DFT results

* one Si atom on free-standing monolayer 1H-WSe2 with two Se vacancies, one in each face and as close as they can be: transition-state theory on rev-vdW-DF2 on r²SCAN+rVV10 geometries (remark: not checked against measurements; bonds of the sheet break open; only between two bound sites, not for getting free; leaving the opening costs more; rough, by a factor of ten or more; no tunnelling) log10 of the rate of crossing the barrier through the sheet in s⁻¹ (from where it lands, 25 °C) -16.7, log10 of the rate of crossing the barrier through the sheet in s⁻¹ (from where it lands, 400 °C) -0.2
* one Br atom on free-standing 1H-MoS₂ monolayer containing one O_S substitution in the upper S sublayer: transition-state theory on RPBE-D3(0) on r²SCAN+rVV10 geometries (remark: not checked against measurements; bonds of the sheet break open; new bonds form within the sheet; the atom probably desorbs more easily than it passes; rough, by a factor of ten or more; no tunnelling) log10 of the rate of crossing the barrier through the sheet in s⁻¹ (from where it lands from above, 25 °C) -134.5, log10 of the rate of crossing the barrier through the sheet in s⁻¹ (from where it lands from above, 400 °C) -53.4
* single neon atom on a suspended graphene membrane with one carbon atom missing: transition-state theory on HSE06-D3(BJ) on r²SCAN+rVV10 geometries (remark: not checked against measurements; a lower path may be missing; rough, by a factor of ten or more; no tunnelling) log10 of the rate of crossing the barrier through the sheet in s⁻¹ (per opening, from the gas at 1 bar, 25 °C) -113.3, log10 of the rate of crossing the barrier through the sheet in s⁻¹ (per opening, from the gas at 1 bar, 400 °C) -46.8
* one H2O molecule on free-standing graphene with a four-atom hole (one C and its three neighbours): transition-state theory on HSE06-D3(BJ) on r²SCAN+rVV10 geometries (remark: not checked against measurements; assumes that the spin changes freely; rough, by a factor of ten or more; no tunnelling) log10 of the rate of crossing the barrier through the sheet in s⁻¹ (per opening, from the gas at 1 bar, 25 °C) -45.8, log10 of the rate of crossing the barrier through the sheet in s⁻¹ (per opening, from the gas at 1 bar, 400 °C) -17.6
* lone H atom on free-standing monolayer h-BN with one B vacancy whose 3 bordering atoms are exchanged for O: transition-state theory on HSE06-D3(BJ) on r²SCAN+rVV10 geometries (remark: not checked against measurements; the atom probably desorbs more easily than it passes; rough, by a factor of ten or more; no tunnelling) log10 of the rate of crossing the barrier through the sheet in s⁻¹ (from where it lands, 25 °C) -12.3, log10 of the rate of crossing the barrier through the sheet in s⁻¹ (from where it lands, 400 °C) 0.6
* one Cl atom on free-standing bicrystalline graphene with a 21.8° misorientation (pentagon-heptagon tilt boundary): transition-state theory on r²SCAN+rVV10 (remark: not checked against measurements; bonds of the sheet break open; a lower site may be missing; the atom probably desorbs more easily than it passes; rough, by a factor of ten or more; no tunnelling) log10 of the rate of crossing the barrier through the sheet in s⁻¹ (from where it lands, 25 °C) -134.4, log10 of the prefactor for crossing the barrier through the sheet in s⁻¹ (from where it lands, 25 °C) 11.0, log10 of the rate of crossing the barrier through the sheet in s⁻¹ (from where it lands, 400 °C) -53.2, log10 of the prefactor for crossing the barrier through the sheet in s⁻¹ (from where it lands, 400 °C) 11.2
* one O atom on free-standing graphene with a Stone-Wales defect: transition-state theory on r²SCAN+rVV10 (remark: not checked against measurements; bonds of the sheet break open; only between two bound sites, not for getting free; rough, by a factor of ten or more; no tunnelling) log10 of the rate of crossing the barrier through the sheet in s⁻¹ (from where it lands, 25 °C) -25.3, log10 of the prefactor for crossing the barrier through the sheet in s⁻¹ (from where it lands, 25 °C) 12.7, log10 of the rate of crossing the barrier through the sheet in s⁻¹ (from where it lands, 400 °C) -4.0, log10 of the prefactor for crossing the barrier through the sheet in s⁻¹ (from where it lands, 400 °C) 12.9
* single He atom on suspended single-layer h-BN containing a double vacancy: transition-state theory on r²SCAN+rVV10 (remark: not checked against measurements; rough, by a factor of ten or more; no tunnelling) log10 of the rate of crossing the barrier through the sheet in s⁻¹ (per opening, from the gas at 1 bar, 25 °C) -19.1, log10 of the prefactor for crossing the barrier through the sheet in s⁻¹ (per opening, from the gas at 1 bar, 25 °C) 6.1, log10 of the rate of crossing the barrier through the sheet in s⁻¹ (per opening, from the gas at 1 bar, 400 °C) -4.7, log10 of the prefactor for crossing the barrier through the sheet in s⁻¹ (per opening, from the gas at 1 bar, 400 °C) 6.5
* one Ne atom on free-standing monolayer 1H-MoS2 with a vacancy of one Mo and three of its S neighbours (cut from the upper face): transition-state theory on HSE06-D3(BJ) on r²SCAN+rVV10 geometries (remark: not checked against measurements; the defect has reconstructed, with an atom moved to another site; rough, by a factor of ten or more; no tunnelling) log10 of the rate of crossing the barrier through the sheet in s⁻¹ (per opening, from the gas at 1 bar, 25 °C) -35.9, log10 of the rate of crossing the barrier through the sheet in s⁻¹ (per opening, from the gas at 1 bar, 400 °C) -12.3
* one Br atom on free-standing graphene with a single C vacancy whose 3 rim atoms are replaced by N: transition-state theory on r²SCAN+rVV10 (remark: not checked against measurements; bonds of the sheet break open; the atom probably desorbs more easily than it passes; rough, by a factor of ten or more; no tunnelling) log10 of the rate of crossing the barrier through the sheet in s⁻¹ (from where it lands, 25 °C) -97.3, log10 of the prefactor for crossing the barrier through the sheet in s⁻¹ (from where it lands, 25 °C) 11.3, log10 of the rate of crossing the barrier through the sheet in s⁻¹ (from where it lands, 400 °C) -36.7, log10 of the prefactor for crossing the barrier through the sheet in s⁻¹ (from where it lands, 400 °C) 11.4
* unsupported single-layer h-BN containing one N monovacancy (V_N) with a single F atom on it, the relaxed defect's two sides differ, and one is called the upper: transition-state theory on HSE06-D3(BJ) on r²SCAN+rVV10 geometries (remark: not checked against measurements; only between two bound sites, not for getting free; leaving the opening costs more; rough, by a factor of ten or more; no tunnelling) log10 of the rate of crossing the barrier through the sheet in s⁻¹ (from where it lands from above, 25 °C) -48.4, log10 of the rate of crossing the barrier through the sheet in s⁻¹ (from where it lands from above, 400 °C) -14.4